formula; symmetry; case; functional; result
In2ClF2; I4/mmm; (110) surface; r2SCAN+rVV10; surface energy per unit area 0.1 J m⁻²
YScH2O2; P-4m2; -; an optimally tuned hybrid (PBE-based, with a spin-orbit correction); calculated lowest direct band gap minus fundamental band gap from the optimally tuned hybrid 0.63 eV
Sc2NiIn; Fm-3m; -; PBEsol; ΔEf -0.4 eV per atom
LiHf4S7; R3m; -; r2SCAN+rVV10; "volumetric mass density 6.63 g cm⁻³; ΔE vs. competing phases 67 meV/atom; cohesion energy 5.87 eV per atom; density of states at the Fermi level 0.22 per eV per atom"